Computed values

r²SCAN+U run on monoclinic CoO7S2 in C2 finished: magnetic moment per atom = 0.00 μB/atom
HSE run on monoclinic B2KO6P in Cc finished: calculated smallest direct gap = 8.05 eV
r²SCAN+U+rVV10 run on orthorhombic CsFeO2 in Ima2 finished: magnetic moment per atom = 0.00 μB/atom
r²SCAN+U run on tetragonal F2FeHO in I4_122 finished: calculated energy gap = 3.02 eV
GGA-PBE run on orthorhombic BaLu2O4 in Cmcm finished: volume per atom = 15.3 Å³/atom
GGA-PBE run on cubic CoFeGeMn in F-43m finished: volume per atom = 11.6 Å³/atom
r²SCAN run on orthorhombic CsCuF6 in Pnnm finished: calculated energy gap = 1.22 eV
r²SCAN run on rhombohedral Ga16O23 in R-3m finished: crystal density = 6.02 g/cm^3, energy relative to the most stable decomposition products = 75 meV/atom, cohesive energy of the solid = 4.82 eV/atom
r²SCAN run on triclinic Fe2S4Y in P-1 finished: crystal density = 3.58 g/cm^3, energy relative to the most stable decomposition products = 91 meV/atom, cohesive energy of the solid = 4.73 eV/atom
r²SCAN+rVV10 run on tetragonal BeCdSr2Te4 in I-42m finished: volume per atom = 29.1 Å³/atom
r²SCAN+U run on triclinic Li10Ni27O40Sn3 in P1 finished: formation enthalpy = -1.48 eV/atom
PBE0 run on SrAlSiN3 in Cc finished: Eg^PBE0 = 5.33 eV
r²SCAN run on half-Heusler MgPtSb finished: calculated energy gap = 0.00 eV
GGA-PBE run on cubic GdMgRh2 in Fm-3m finished: modulus of elasticity in shear = 42.9 GPa, Young's modulus E = 114 GPa
r²SCAN run on LaCrS3 in Cmcm finished: largest site-resolved magnetic moment = 2.76 μB, magnetic polarization J = 0.35 T, lowest energy among non-FM spin configurations, referenced to FM = 3.5 meV per magnetic atom
r²SCAN run on orthorhombic CoTe3Th in Cmcm finished: magnetic moment per atom = 0.20 μB/atom
r²SCAN run on anti-CdCl2-type Cs2O in R-3m finished: crystal density = 4.56 g/cm^3, energy relative to the most stable decomposition products = -132 meV/atom, cohesive energy of the solid = 2.52 eV/atom; vs lab value: density 4.65 g/cm³ (hexagonal, 298 K), cohesive energy 179.6 kcal/mol, or 2.596 eV per atom (experimental atomization energy per formula unit)
r²SCAN+rVV10 run on AcRu2As2 in I4/mmm finished: modulus of elasticity in shear = 56.9 GPa, Young's modulus E = 147 GPa
r²SCAN run on NiFe2VO6 in C2 finished: formation enthalpy = -1.84 eV/atom
HSEsol run on Li3BiO3 in R-3 finished: magnetic moment per atom = 0.00 μB/atom
HSE run on orthorhombic HfLaN3 in Pmmn finished: calculated smallest direct gap = 1.94 eV
r²SCAN+U run on CaCr2O4 in Cmcm finished: calculated smallest direct gap = 2.50 eV
r²SCAN run on Sc2AlSi2 in Pbam finished: volume per atom = 17.6 Å³/atom
r²SCAN+rVV10 run on monoclinic Co2FeSe4 in C2/m finished: volume per atom = 16.9 Å³/atom